Relaxed structures from a DFT study of interstitial H in amorphous In-Ga-Sn oxide (In:Ga:Sn = 1:1:1)

They can include metastable forms and reference structures, such as a clean host or a free molecule. Learned potentials proposed many of the starting structures, and made any amorphous part.

A periodic cell (Ga19HIn19O95Sn19, charge +1), relaxed in r2SCAN:
153
Lattice="12.4022 0 0 0 12.4022 0 0 0 12.4022" pbc="T T T"
O 9.05 2.21 0.007
O 1.707 4.596 0.047
In 9.693 4.307 0.161
O 12.338 7.201 0.213
O 2.517 7.606 0.153
O 3.614 10.49 0.312
O 3.649 2.666 0.389
O 6.382 10.241 0.616
Sn 7.339 1.401 0.671
Sn 1.606 2.666 0.738
O 10.348 9.62 0.846
O 1.245 0.499 0.994
Ga 10.744 7.789 1.036
Sn 5.124 3.991 1.128
Ga 11.762 0.729 1.155
O 7.519 7.356 1.2
Ga 4.974 11.366 1.16
O 11.962 2.563 1.495
In 1.325 6.206 1.489
O 4.823 7.674 1.618
Ga 9.171 11.239 1.642
In 3.046 9.098 1.714
O 4.051 0.321 2.008
O 6.127 2.455 2.022
O 9.095 4.475 2.161
In 6.598 8.969 2.236
O 10.69 12.123 2.224
O 7.88 0.354 2.292
O 3.527 4.709 2.279
O 6.023 5.31 2.509
O 12.246 7.81 2.622
O 1.955 2.551 2.711
Sn 7.929 6.099 2.735
O 9.855 7.151 2.669
O 1.662 10.339 2.725
O 0.129 4.973 2.822
O 8.452 10.009 2.785
In 2.093 0.05 2.921
O 2.501 7.423 2.921
O 4.734 10.081 2.881
Ga 5.039 1.401 3.062
Sn 4.281 6.392 3.228
Sn 12.393 2.833 3.554
O 0.386 0.779 3.884
O 10.529 2.266 3.935
Ga 9.307 3.648 3.892
Ga 2.858 3.705 3.919
Sn 11.496 6.348 3.903
O 7.507 7.845 3.88
Sn 0.741 9.077 3.96
Ga 7.749 0.8 4.085
Sn 9.447 8.905 4.168
O 11.274 9.944 4.222
O 4.261 2.52 4.328
O 5.954 0.465 4.388
O 7.803 2.61 4.421
In 11.046 12.223 4.352
O 8.151 5.156 4.537
Ga 4.014 10.456 4.602
O 3.381 12.213 4.65
O 3.26 5.327 4.698
O 9.006 12.164 4.848
O 10.7 4.754 4.901
O 1.28 3.459 4.978
O 5.022 7.157 4.958
O 0.515 7.365 5.019
O 10.205 7.317 5.269
O 2.345 9.63 5.252
O 5.348 9.958 5.73
Sn 4.545 1.097 5.82
In 6.665 8.26 5.819
O 8.547 9.607 5.808
Ga 6.969 3.509 5.851
Sn 9.354 5.677 6.221
Sn 4.057 5.971 6.401
O 5.611 4.581 6.518
O 11.094 11.733 6.479
Sn 9.031 11.428 6.746
O 6.17 2.037 6.78
O 8.491 3.916 6.844
Ga 0.897 7.302 6.78
O 7.811 6.722 6.932
O 11.922 2.137 7
In 1.3 3.36 7.048
O 3.212 2.086 7.074
Ga 2.129 9.997 7.093
O 2.692 7.354 7.175
O 0.442 5.645 7.321
O 1.603 11.743 7.258
O 4.455 12.147 7.267
O 7.104 11.738 7.363
O 9.006 0.987 7.498
O 0.511 9.016 7.455
O 2.977 4.688 7.604
H 11.482 5.271 7.681
Sn 5.531 10.534 7.725
Sn 12.261 0.297 7.831
O 6.641 8.923 7.841
In 9.985 2.818 7.882
O 10.501 5.042 7.936
O 5.159 6.777 7.896
O 3.686 9.769 8.145
In 4.6 3.392 8.271
Ga 6.747 5.93 8.293
Sn 7.189 1.096 8.446
O 9.554 10.306 8.353
In 2.975 0.493 8.498
O 10.379 7.74 8.547
Sn 11.377 9.509 8.705
In 8.412 8.538 8.759
Ga 1.484 5.565 8.932
O 0.847 3.856 9.103
In 3.755 7.727 9.07
O 1.122 1.112 9.17
O 5.385 1.515 9.241
O 6.141 4.479 9.246
O 12.007 11.32 9.298
O 10.94 1.8 9.525
O 8.225 2.582 9.544
O 7.934 6.63 9.576
O 0.383 6.82 9.85
O 5.629 10.821 9.855
O 2.899 6.012 10.045
O 2.269 8.992 9.999
O 7.939 12.33 9.987
O 3.54 3.142 10.136
In 10.771 6.297 10.079
Ga 12.177 3.002 10.264
Ga 7.194 3.757 10.557
O 3.147 12.298 10.551
O 11.417 9.023 10.668
In 3.814 10.22 10.697
In 9.588 0.894 10.81
O 8.05 9.139 10.807
O 10.983 4.323 10.931
O 4.896 8.181 10.86
In 1.023 12.328 11.04
In 4.526 1.545 11.175
Ga 3.127 4.57 11.176
Sn 0.946 8.252 11.242
Sn 7.165 10.884 11.213
O 0.709 2.05 11.49
In 7.851 7.113 11.598
O 7.85 4.935 11.784
O 6.216 2.848 11.912
O 11.296 12.29 11.871
O 0.848 10.285 11.995
Ga 11.401 10.38 11.983
O 4.626 5.341 12.103
O 9.891 6.675 12.067
O 5.87 0.199 12.256
Ga 4.341 7.176 12.251
O 8.579 11.876 12.384

A periodic cell (Ga19HIn19O95Sn19, charge +1), relaxed in HSE06:
153
Lattice="12.4022 0 0 0 12.4022 0 0 0 12.4022" pbc="T T T"
O 9.029 2.206 0.017
O 1.742 4.626 0.071
In 9.683 4.278 0.171
O 12.346 7.254 0.174
O 2.525 7.639 0.155
O 3.615 10.473 0.328
O 3.65 2.668 0.388
O 6.373 10.259 0.609
Sn 7.326 1.4 0.682
Sn 1.619 2.699 0.748
O 10.395 9.678 0.831
O 1.244 0.522 0.995
Sn 5.121 3.983 1.134
Ga 10.776 7.857 1.073
Ga 11.762 0.749 1.162
O 7.497 7.351 1.197
Ga 4.964 11.377 1.157
O 11.969 2.578 1.487
In 1.299 6.232 1.473
O 4.826 7.67 1.63
Ga 9.181 11.244 1.631
In 3.075 9.085 1.748
O 4.034 0.308 2.029
O 6.097 2.438 2.021
O 9.09 4.501 2.15
In 6.602 8.978 2.22
O 10.677 12.155 2.223
O 7.865 0.355 2.29
O 3.569 4.667 2.31
O 6.034 5.312 2.484
O 12.243 7.819 2.604
O 1.933 2.58 2.711
Sn 7.922 6.112 2.73
O 9.85 7.194 2.683
O 8.468 9.991 2.75
O 1.664 10.322 2.727
O 0.117 5.003 2.813
In 2.08 0.035 2.923
O 2.513 7.378 2.889
O 4.734 10.075 2.885
Ga 5.015 1.398 3.076
Sn 4.286 6.364 3.223
Sn 12.386 2.851 3.54
O 0.369 0.785 3.843
O 10.532 2.288 3.921
Ga 2.848 3.696 3.94
Ga 9.288 3.654 3.876
Sn 11.472 6.36 3.893
O 7.49 7.851 3.861
Sn 0.705 9.097 3.958
Ga 7.725 0.803 4.077
Sn 9.434 8.894 4.155
O 11.254 9.941 4.2
In 11.024 12.254 4.341
O 5.935 0.467 4.393
O 4.222 2.486 4.352
O 7.78 2.615 4.394
O 8.148 5.167 4.511
Ga 4.007 10.444 4.604
O 3.241 5.326 4.696
O 3.37 12.196 4.658
O 10.68 4.764 4.851
O 8.995 12.196 4.854
O 1.257 3.445 4.986
O 5.028 7.116 4.951
O 0.483 7.384 4.999
O 2.321 9.617 5.239
O 10.18 7.308 5.268
O 8.515 9.627 5.747
O 5.343 9.939 5.721
Sn 4.531 1.074 5.836
In 6.664 8.239 5.807
Ga 6.948 3.466 5.859
Sn 9.336 5.641 6.198
Sn 4.048 5.944 6.393
O 11.083 11.738 6.438
O 5.569 4.527 6.497
Sn 9.027 11.414 6.726
O 6.168 1.991 6.776
O 8.491 3.861 6.793
Ga 0.901 7.281 6.752
O 7.804 6.682 6.932
O 11.952 2.076 7.043
O 3.202 2.048 7.104
In 1.287 3.346 7.057
Ga 2.133 9.946 7.091
O 2.689 7.334 7.165
O 0.45 5.647 7.335
O 1.606 11.69 7.269
O 4.457 12.13 7.284
O 7.112 11.721 7.373
O 9.021 0.952 7.53
O 0.496 8.981 7.459
O 2.971 4.659 7.585
H 11.446 5.239 7.654
Sn 5.539 10.516 7.706
Sn 12.272 0.227 7.816
O 10.484 4.968 7.821
O 6.651 8.914 7.809
In 9.997 2.793 7.858
O 5.135 6.761 7.873
O 3.707 9.732 8.104
In 4.593 3.374 8.27
Ga 6.716 5.938 8.299
O 9.548 10.203 8.254
In 2.962 0.451 8.507
Sn 7.196 1.074 8.452
O 10.36 7.682 8.695
Sn 11.357 9.455 8.697
In 8.387 8.517 8.789
Ga 1.509 5.564 8.916
O 0.857 3.857 9.11
In 3.767 7.732 9.065
O 1.101 1.008 9.203
O 5.407 1.518 9.248
O 6.151 4.452 9.213
O 11.889 11.288 9.252
O 8.203 2.553 9.546
O 10.907 1.918 9.589
O 7.771 6.701 9.61
O 0.483 6.869 9.872
O 5.655 10.796 9.851
O 2.94 5.999 10.014
O 2.32 9.04 9.998
O 7.963 12.311 9.987
O 3.567 3.158 10.145
Ga 12.174 3.068 10.305
In 10.927 6.439 10.328
Ga 7.194 3.753 10.54
O 3.188 12.309 10.561
O 11.474 9.031 10.671
In 3.863 10.227 10.723
In 9.578 0.921 10.804
O 8.077 9.16 10.826
O 4.884 8.181 10.865
O 11.063 4.42 11.039
In 1.079 12.384 11.104
In 4.543 1.568 11.169
Ga 3.147 4.586 11.177
Sn 7.183 10.888 11.215
Sn 1.012 8.326 11.251
O 0.763 2.105 11.486
In 7.863 7.122 11.611
O 7.922 4.94 11.712
O 6.228 2.877 11.934
Ga 11.419 10.427 11.94
O 11.304 12.332 11.864
O 0.862 10.349 11.96
O 4.626 5.349 12.128
O 9.884 6.749 12.149
O 5.864 0.221 12.265
Ga 4.345 7.183 12.261
O 8.569 11.889 12.389

A periodic cell (Ga19HIn19O95Sn19, charge -1), relaxed in r2SCAN:
153
Lattice="12.4022 0 0 0 12.4022 0 0 0 12.4022" pbc="T T T"
O 8.547 11.862 0.005
O 9.086 2.102 0.083
O 2.59 7.625 0.113
O 3.657 10.485 0.323
In 9.824 4.111 0.433
O 3.616 2.654 0.457
O 0.067 7.516 0.57
O 6.408 10.227 0.647
Sn 1.518 2.756 0.726
Sn 7.331 1.433 0.756
O 10.277 9.694 0.788
Ga 10.657 7.823 0.941
O 1.179 0.608 1.057
Sn 5.073 4.006 1.135
O 7.506 7.263 1.127
Ga 11.686 0.821 1.225
Ga 4.996 11.353 1.22
In 1.554 6.164 1.368
O 11.815 2.663 1.615
O 4.829 7.703 1.616
Ga 9.216 11.233 1.633
In 3.028 9.144 1.722
O 4.009 0.303 2.04
O 6.059 2.46 2.072
O 8.713 4.086 2.169
O 3.468 4.853 2.21
O 9.972 6.463 2.154
In 6.678 8.901 2.203
O 10.696 12.134 2.3
O 7.844 0.335 2.351
O 5.993 5.303 2.521
O 1.845 2.725 2.701
O 0.373 5.17 2.719
Sn 7.958 5.996 2.679
O 1.623 10.379 2.731
O 8.561 9.969 2.803
O 2.451 7.518 2.916
O 11.528 8.313 2.907
O 4.747 10.099 2.886
In 2.039 0.099 2.955
Ga 4.965 1.415 3.093
Sn 4.299 6.461 3.227
Sn 11.463 6.352 3.646
Sn 12.294 2.969 3.682
O 7.526 7.751 3.759
Ga 9.271 3.522 3.888
Ga 2.779 3.782 3.936
O 0.417 0.91 3.956
O 10.47 2.106 4.046
Sn 0.701 9.185 4.029
Ga 7.699 0.75 4.15
Sn 9.759 9.122 4.181
O 4.151 2.533 4.336
O 5.889 0.499 4.438
O 10.899 4.543 4.391
In 11.034 0.036 4.476
O 7.78 2.55 4.547
O 8.296 5.114 4.536
O 11.436 10.249 4.576
Ga 4.025 10.481 4.605
O 3.36 5.357 4.68
O 3.345 12.223 4.665
O 5.067 7.219 4.941
O 10.098 7.271 4.892
O 0.457 7.379 4.937
O 8.965 12.105 4.882
O 1.264 3.566 5.051
O 2.348 9.666 5.264
In 6.785 8.313 5.712
O 5.381 9.976 5.701
Sn 4.468 1.123 5.85
O 8.664 9.591 5.785
Ga 7.075 3.48 5.986
Sn 9.39 5.765 6.157
Sn 4.172 5.995 6.398
O 5.891 4.766 6.554
O 11.042 11.939 6.598
Ga 0.995 7.231 6.675
Sn 9.045 11.444 6.802
O 6.082 2.112 6.876
O 8.602 3.978 6.932
O 7.862 6.806 6.88
H 10.851 5.626 6.985
O 3.174 2.026 7.145
O 12.011 2.195 7.091
O 2.783 7.394 7.056
Ga 2.105 9.992 7.114
In 1.345 3.472 7.165
O 1.58 11.725 7.324
O 4.459 12.121 7.255
O 0.581 5.65 7.416
O 7.097 11.744 7.351
O 8.924 1.049 7.481
O 3.207 4.598 7.471
O 0.54 8.933 7.452
Sn 5.54 10.511 7.713
O 6.705 8.955 7.757
O 5.198 6.796 7.944
Sn 12.264 0.362 7.978
In 10.018 2.784 7.974
Ga 6.767 5.837 8.168
O 3.682 9.774 8.16
In 4.657 3.327 8.309
O 9.584 10.244 8.332
Sn 7.175 1.047 8.519
In 3.007 0.424 8.554
O 10.419 7.692 8.588
In 8.436 8.458 8.712
Sn 11.412 9.458 8.735
In 3.728 7.728 9.037
O 10.796 4.342 9.059
Ga 1.268 5.628 9.136
O 6.23 4.401 9.247
O 1.206 1.085 9.266
O 5.375 1.402 9.307
O 1.094 3.829 9.324
O 12.008 11.284 9.333
O 7.907 6.561 9.504
O 11.003 1.655 9.577
O 8.215 2.45 9.678
O 2.887 6.021 9.948
O 5.624 10.817 9.861
O 2.237 8.989 10.018
O 7.998 12.203 9.953
In 10.691 6.114 10.12
O 0.294 6.813 10.124
O 3.667 3.121 10.178
Ga 11.998 3.224 10.264
Ga 7.289 3.764 10.605
O 3.169 12.298 10.637
O 7.994 9.094 10.749
O 11.476 9.096 10.714
In 3.802 10.216 10.701
In 9.581 0.841 10.84
O 4.894 8.206 10.826
In 1.019 0.035 11.128
Ga 3.161 4.591 11.067
Sn 7.176 10.835 11.216
In 4.541 1.531 11.258
Sn 0.927 8.333 11.338
O 0.555 2.126 11.528
In 7.888 7.06 11.527
O 11.325 4.442 11.566
O 8.151 4.895 11.732
O 9.934 7.009 11.832
O 6.253 2.909 11.985
Ga 11.427 10.446 12.007
O 11.282 12.328 11.951
O 4.657 5.36 12.061
O 0.881 10.376 12.063
Ga 4.41 7.2 12.234
O 5.879 0.217 12.334
O 1.782 4.623 12.337

A periodic cell (Ga19HIn19O95Sn19, charge -1), relaxed in HSE06:
153
Lattice="12.4022 0 0 0 12.4022 0 0 0 12.4022" pbc="T T T"
O 8.543 11.837 0.002
O 9.04 2.086 0.086
O 2.593 7.637 0.118
O 3.65 10.471 0.336
In 9.794 4.075 0.39
O 3.612 2.659 0.46
O 0.081 7.549 0.563
O 6.393 10.235 0.632
Sn 1.526 2.782 0.741
O 10.316 9.71 0.748
Sn 7.296 1.433 0.772
Ga 10.668 7.842 0.913
O 1.194 0.616 1.077
Sn 5.07 4.008 1.141
O 7.513 7.258 1.093
Ga 4.98 11.356 1.224
Ga 11.705 0.817 1.254
In 1.558 6.191 1.371
O 11.828 2.657 1.618
O 4.851 7.7 1.614
Ga 9.248 11.218 1.608
In 3.053 9.129 1.75
O 4 0.296 2.07
O 6.032 2.462 2.081
O 8.754 4.136 2.155
O 3.505 4.834 2.229
O 9.966 6.554 2.172
In 6.693 8.896 2.16
O 7.824 0.346 2.349
O 10.685 12.148 2.312
O 6.018 5.311 2.496
O 1.824 2.774 2.705
O 0.365 5.223 2.705
Sn 7.971 6.022 2.661
O 8.595 9.945 2.762
O 1.64 10.361 2.754
O 2.508 7.48 2.902
O 11.55 8.351 2.926
O 4.738 10.101 2.888
In 2.037 0.078 2.973
Ga 4.949 1.418 3.114
Sn 4.329 6.445 3.225
Sn 11.459 6.388 3.638
Sn 12.293 2.991 3.668
O 7.486 7.755 3.726
O 0.406 0.915 3.921
Ga 9.281 3.554 3.881
Ga 2.778 3.784 3.956
Ga 7.689 0.78 4.14
O 10.483 2.139 4.053
Sn 0.677 9.22 4.059
Sn 9.771 9.141 4.167
O 4.116 2.508 4.361
O 10.918 4.568 4.356
In 11.021 0.073 4.486
O 5.885 0.527 4.46
O 7.783 2.58 4.539
O 8.33 5.151 4.507
O 11.423 10.278 4.584
Ga 4.016 10.477 4.608
O 3.386 5.348 4.68
O 3.344 12.217 4.685
O 5.072 7.206 4.943
O 10.102 7.303 4.89
O 0.462 7.404 4.933
O 8.954 12.147 4.887
O 1.25 3.56 5.055
O 2.327 9.674 5.278
In 6.781 8.323 5.687
O 8.629 9.625 5.718
O 5.368 9.98 5.704
Sn 4.459 1.115 5.874
Ga 7.082 3.462 6.01
Sn 9.379 5.783 6.141
Sn 4.183 5.983 6.396
O 5.927 4.786 6.539
O 11.013 11.971 6.591
Ga 1.007 7.216 6.663
Sn 9.026 11.45 6.784
O 6.064 2.113 6.886
O 8.632 3.974 6.904
H 10.845 5.642 6.948
O 7.865 6.818 6.872
O 12.022 2.171 7.144
O 2.788 7.372 7.056
Ga 2.093 9.97 7.131
O 3.157 1.992 7.175
In 1.341 3.461 7.16
O 4.457 12.124 7.288
O 3.233 4.557 7.434
O 0.6 5.64 7.415
O 1.547 11.693 7.355
O 7.092 11.74 7.373
O 8.909 1.05 7.496
O 0.53 8.905 7.468
O 6.695 8.956 7.729
Sn 5.532 10.505 7.71
O 5.183 6.782 7.944
Sn 12.233 0.334 8.005
In 10.013 2.781 7.992
Ga 6.75 5.829 8.151
O 3.683 9.76 8.152
O 9.559 10.178 8.246
In 4.646 3.304 8.329
Sn 7.179 1.034 8.54
In 2.967 0.389 8.56
O 10.396 7.667 8.621
In 8.406 8.434 8.699
Sn 11.377 9.425 8.715
In 3.731 7.72 9.038
O 10.8 4.339 9.061
Ga 1.275 5.608 9.134
O 6.228 4.381 9.226
O 1.174 0.996 9.318
O 5.404 1.418 9.333
O 1.092 3.809 9.307
O 11.881 11.257 9.303
O 7.848 6.571 9.497
O 10.982 1.663 9.608
O 8.207 2.438 9.686
O 2.898 5.999 9.928
O 5.634 10.793 9.869
O 2.261 8.985 10.028
O 8.007 12.192 9.965
In 10.729 6.096 10.128
O 0.32 6.791 10.142
O 3.672 3.127 10.195
Ga 12.007 3.204 10.264
Ga 7.269 3.75 10.595
O 3.201 12.296 10.64
O 8 9.084 10.737
O 11.512 9.084 10.691
In 3.821 10.204 10.721
O 4.878 8.198 10.826
In 9.575 0.834 10.86
Ga 3.172 4.599 11.083
In 1.078 0.058 11.211
Sn 7.189 10.814 11.21
In 4.541 1.539 11.262
Sn 0.943 8.338 11.328
O 0.608 2.143 11.539
In 7.915 7.045 11.508
O 11.319 4.406 11.567
O 8.163 4.885 11.69
O 9.951 6.995 11.82
Ga 11.443 10.466 11.944
O 6.248 2.922 12.005
O 0.889 10.406 12.016
O 11.29 12.348 11.968
O 4.655 5.364 12.075
Ga 4.41 7.203 12.243
O 5.86 0.235 12.358
O 1.801 4.642 12.361

A periodic cell (Ga19In19O95Sn19), relaxed in r2SCAN:
152
Lattice="12.4022 0 0 0 12.4022 0 0 0 12.4022" pbc="T T T"
O 9.037 2.178 0.008
O 8.566 11.871 0.002
O 2.526 7.541 0.125
In 9.702 4.287 0.201
O 3.63 10.408 0.304
O 3.64 2.616 0.396
O 0.021 7.442 0.635
Sn 7.335 1.39 0.7
Sn 1.606 2.627 0.741
O 6.414 10.223 0.666
O 10.222 9.607 0.799
Ga 10.615 7.748 1.002
O 1.228 0.5 1.052
Sn 5.104 3.976 1.086
Ga 11.739 0.758 1.178
O 7.576 7.337 1.182
Ga 4.962 11.303 1.187
In 1.492 6.063 1.437
O 11.953 2.595 1.549
O 4.841 7.678 1.585
In 2.994 9.069 1.728
Ga 9.188 11.246 1.663
O 4.023 0.268 2.016
O 6.072 2.422 2.012
O 8.88 4.192 2.121
O 3.487 4.762 2.204
O 7.86 0.32 2.314
In 6.681 8.933 2.26
O 10.702 12.14 2.277
O 9.947 6.582 2.359
O 6.011 5.291 2.458
O 1.955 2.619 2.71
Sn 7.962 6.012 2.701
O 1.613 10.323 2.746
O 0.196 5.067 2.808
O 2.474 7.383 2.877
O 4.722 10.043 2.895
O 8.55 10.015 2.861
In 2.066 0.034 2.959
O 11.497 8.322 3.028
Ga 5.001 1.369 3.062
Sn 4.318 6.414 3.186
Sn 0.01 2.91 3.592
Sn 11.444 6.378 3.839
O 7.631 7.812 3.828
O 0.428 0.869 3.941
Ga 9.272 3.602 3.903
Ga 2.876 3.733 3.924
O 10.557 2.269 4.006
Ga 7.7 0.751 4.106
Sn 0.624 9.263 4.104
Sn 9.686 9.06 4.243
O 4.245 2.509 4.323
O 5.909 0.433 4.402
O 7.753 2.562 4.385
In 11.023 0.063 4.456
O 8.201 5.124 4.518
O 11.351 10.282 4.617
Ga 4.03 10.446 4.618
O 3.39 5.33 4.66
O 3.369 12.2 4.657
O 10.761 4.75 4.865
O 5.111 7.19 4.894
O 0.545 7.405 4.937
O 8.988 12.185 4.896
O 1.305 3.562 4.988
O 10.173 7.3 5.2
O 2.327 9.699 5.292
O 5.36 9.931 5.745
Sn 4.508 1.089 5.837
Ga 6.996 3.497 5.817
In 6.789 8.275 5.762
O 8.636 9.636 5.848
Sn 9.449 5.636 6.272
Sn 4.181 5.999 6.37
O 5.799 4.695 6.526
O 11.066 11.96 6.593
O 8.563 3.826 6.711
Ga 1.04 7.297 6.685
O 6.116 2.08 6.795
Sn 9.056 11.481 6.809
O 7.882 6.725 6.906
O 2.832 7.43 7.034
O 3.2 2.062 7.086
O 11.997 2.257 7.065
In 1.323 3.547 7.081
Ga 2.13 10.056 7.139
O 1.597 11.794 7.315
O 4.443 12.11 7.266
O 0.577 5.722 7.392
O 7.101 11.745 7.378
O 8.968 1.048 7.513
O 3.153 4.649 7.473
O 0.57 8.991 7.46
Sn 5.54 10.511 7.742
O 6.704 8.934 7.798
Sn 12.274 0.412 7.933
In 10.005 2.875 7.92
O 5.209 6.795 7.933
O 10.335 5.01 8.051
In 4.645 3.377 8.244
Ga 6.798 5.901 8.227
O 3.671 9.783 8.227
O 9.611 10.367 8.408
In 2.998 0.515 8.534
Sn 7.184 1.103 8.463
O 10.419 7.804 8.475
In 8.462 8.564 8.732
Sn 11.438 9.526 8.731
In 3.693 7.676 9.031
Ga 1.183 5.655 9.133
O 5.376 1.471 9.249
O 0.899 3.863 9.207
O 6.182 4.473 9.236
O 1.169 1.157 9.261
O 12.108 11.321 9.338
O 10.967 1.7 9.49
O 8.041 6.603 9.54
O 8.229 2.568 9.584
In 10.53 6.135 9.857
O 5.622 10.796 9.877
O 2.79 5.994 9.971
O 2.174 8.911 10.037
O 7.926 12.316 9.998
O 3.58 3.104 10.117
O 0.151 6.739 10.168
Ga 12.17 2.948 10.273
Ga 7.206 3.761 10.574
O 3.145 12.258 10.582
O 11.405 9.067 10.702
In 3.774 10.162 10.664
In 9.572 0.888 10.814
O 4.859 8.152 10.807
O 8.02 9.128 10.782
O 10.91 4.202 10.92
Ga 3.104 4.553 11.076
In 1.01 12.283 11.059
In 4.536 1.506 11.19
Sn 7.156 10.875 11.234
Sn 0.861 8.251 11.364
O 0.61 1.987 11.562
In 7.892 7.109 11.57
O 7.861 4.943 11.792
O 6.21 2.845 11.916
O 9.949 6.674 11.939
O 11.268 12.288 11.909
O 4.588 5.321 12.044
Ga 11.359 10.39 12.028
O 0.817 10.29 12.084
Ga 4.353 7.168 12.225
O 5.867 0.171 12.283
O 1.69 4.529 12.358

A periodic cell (Ga19HIn19O95Sn19, charge +1), relaxed in r2SCAN:
153
Lattice="12.4022 0 0 0 12.4022 0 0 0 12.4022" pbc="T T T"
O 9.072 2.211 0.021
O 8.616 11.844 0.003
O 9.947 6.524 0.068
O 12.4 7.157 0.145
In 9.778 4.333 0.174
O 2.548 7.612 0.153
O 3.582 10.6 0.286
O 3.656 2.652 0.408
O 6.367 10.254 0.611
Sn 7.335 1.452 0.655
Sn 1.606 2.641 0.717
O 10.343 9.53 0.94
O 1.236 0.467 1.05
Sn 5.073 4.03 1.125
Ga 10.86 7.74 1.141
Ga 11.734 0.704 1.248
O 7.496 7.371 1.231
Ga 4.985 11.412 1.152
O 11.988 2.541 1.437
In 1.36 6.17 1.455
O 4.79 7.696 1.64
In 3.035 9.151 1.655
Ga 9.11 11.274 1.703
O 4.054 0.334 2.04
O 6.117 2.5 1.994
O 9.062 4.501 2.169
O 7.869 0.376 2.282
O 3.444 4.793 2.253
In 6.587 8.99 2.261
O 10.681 12.062 2.288
O 5.968 5.332 2.529
O 12.26 7.707 2.578
O 1.935 2.57 2.716
O 1.663 10.341 2.748
O 0.153 4.941 2.836
Sn 7.901 6.111 2.756
O 9.841 7.197 2.913
O 8.424 10.035 2.853
O 4.731 10.094 2.873
In 2.12 0.047 2.984
O 2.449 7.534 2.965
Ga 5.069 1.432 3.051
Sn 4.234 6.431 3.249
Sn 12.381 2.828 3.57
O 10.503 2.275 3.816
O 0.366 0.76 3.879
Ga 9.269 3.64 3.859
Sn 11.505 6.298 3.92
O 7.489 7.867 3.94
Sn 0.876 8.954 3.941
Ga 2.831 3.704 3.964
Ga 7.786 0.791 4.092
Sn 9.455 8.894 4.2
O 4.257 2.521 4.309
O 7.754 2.609 4.349
O 11.334 9.844 4.254
O 5.976 0.457 4.361
In 11.109 12.08 4.4
O 8.1 5.163 4.55
Ga 4.051 10.428 4.621
O 3.179 5.367 4.694
O 3.399 12.181 4.694
O 10.651 4.731 4.873
O 9.052 12.168 4.879
O 1.261 3.426 5.034
O 4.966 7.171 4.99
O 0.418 7.394 5.098
O 2.41 9.59 5.27
O 10.316 7.275 5.534
O 5.417 9.949 5.73
Sn 4.601 1.07 5.814
Ga 6.894 3.499 5.789
In 6.651 8.196 5.879
O 8.661 9.578 5.901
Sn 9.308 5.558 6.267
H 0.911 6.022 6.306
O 5.447 4.483 6.433
Sn 3.994 5.985 6.424
O 11.134 11.679 6.565
O 8.431 3.796 6.746
O 6.221 1.994 6.761
Ga 11.843 7.603 6.778
Sn 9.06 11.436 6.789
O 11.761 2.159 6.865
O 7.809 6.684 6.945
O 3.316 2.082 7.025
In 1.265 3.198 7.135
O 0.305 5.913 7.059
Ga 2.097 9.939 7.094
O 4.493 12.134 7.289
O 2.622 7.197 7.41
O 0.389 9.154 7.38
O 1.581 11.726 7.352
O 7.136 11.725 7.391
O 9.035 0.963 7.541
O 2.855 4.626 7.555
Sn 5.565 10.519 7.729
Sn 12.226 0.424 7.855
In 9.943 2.835 7.904
O 5.208 6.777 7.871
O 6.728 8.933 7.882
O 10.251 4.974 8.006
O 3.709 9.74 8.106
In 4.629 3.401 8.227
O 10.626 7.907 8.236
Ga 6.803 6.035 8.404
In 2.958 0.509 8.452
Sn 7.214 1.095 8.46
O 9.605 10.428 8.501
Ga 1.668 5.881 8.564
O 1.206 1.656 8.72
In 8.567 8.571 8.743
Sn 11.477 9.752 8.793
O 0.561 4.261 9.022
In 3.822 7.776 9.081
O 5.417 1.558 9.245
O 6.207 4.497 9.201
O 12.223 11.522 9.434
O 11.045 1.694 9.463
O 8.284 2.581 9.545
In 11.25 5.698 9.643
O 8.027 6.742 9.599
O 0.439 6.974 9.649
O 5.667 10.838 9.861
O 2.894 6.079 10.011
O 2.254 9.094 10.01
O 7.95 12.378 10.045
Ga 0.022 2.86 10.108
O 3.538 3.195 10.091
Ga 7.246 3.778 10.536
O 3.085 12.331 10.486
O 11.402 9.111 10.671
In 3.856 10.253 10.685
In 9.649 0.917 10.829
O 8.162 9.157 10.825
O 4.896 8.24 10.88
O 11.109 4.085 10.977
Ga 3.079 4.637 11.097
In 4.534 1.608 11.153
Sn 0.949 8.236 11.201
Sn 7.219 10.871 11.221
In 1.117 12.152 11.319
O 0.965 1.922 11.356
O 7.961 4.955 11.706
In 8.112 7.128 11.655
O 6.23 2.901 11.888
O 11.317 12.259 11.961
O 4.6 5.354 12.076
Ga 11.357 10.339 12.099
O 0.817 10.18 12.158
O 5.864 0.245 12.263
Ga 4.372 7.189 12.253
O 1.69 4.56 12.399
